{"compound": "amorphous InGaZnO4", "system": "O atom (bonded to 1 In and 3 Zn; 3.17 Å from the defect) at an O vacancy (charge +2; the missing O was bonded to 2 Ga and 1 Zn; nearest metals Ga at 2.3 Å, Zn at 2.4 Å, Ga at 2.4 Å, Ga at 3.1 Å and In at 3.5 Å)", "method": "LAK on r2SCAN geometries", "remark": "such values missed their lab check; a learned potential made the glass; the sign means little, as η is near 1", "NQCC C_Q for ¹⁷O [MHz]": 2.58}
{"compound": "a-InGaZnO (In:Ga:Zn = 5:1:6)", "system": "O atom (neighbours Ga at 1.92 Å (which has 5 O), In at 2.25 Å (5 O), In at 2.27 Å (5 O), In at 2.43 Å (6 O), In at 2.51 Å (6 O); 2.55 Å from the defect) at interstitial H (charge -1; as H on metal; nearest metals In at 2.1 Å, In at 2.2 Å, In at 2.2 Å, In at 2.9 Å and Zn at 2.9 Å)", "method": "HSE06 on r2SCAN geometries", "remark": "such values missed their lab check; a learned potential made the glass; usually not the lowest form at this charge; the sign means little, as η is near 1", "NQCC C_Q for ¹⁷O [MHz]": 1.97, "asymmetry ηQ of the quadrupole coupling tensor": 0.98}
{"compound": "a-InGaZnO (In:Ga:Zn = 2:1:1)", "system": "O atom (bonded to 3 In and 1 Ga; 3.88 Å from the defect) at an O vacancy (charge +2; the missing O was bonded to 3 In and 1 Zn; nearest metals In at 2.2 Å, In at 2.2 Å, In at 2.4 Å, Zn at 2.9 Å and In at 3.6 Å)", "method": "LAK on r2SCAN geometries", "remark": "such values missed their lab check; a learned potential made the glass; includes a lasting rearrangement of the glass", "NQCC C_Q for ¹⁷O [MHz]": 1.66}
{"compound": "a-InGaZnO (In:Ga:Zn = 4:2:3)", "system": "O atom (bonded to 2 In and 1 Zn; 3.13 Å from the defect) at an O vacancy (charge +2; the missing O was bonded to 2 In, 1 Ga and 1 Zn; nearest metals In at 2.0 Å, Zn at 2.3 Å, Ga at 2.3 Å, In at 2.7 Å and In at 3.4 Å)", "method": "LAK on r2SCAN geometries", "remark": "such values missed their lab check; a learned potential made the glass; the structure isn't a minimum in HSE06", "NQCC C_Q for ¹⁷O [MHz]": 4.98}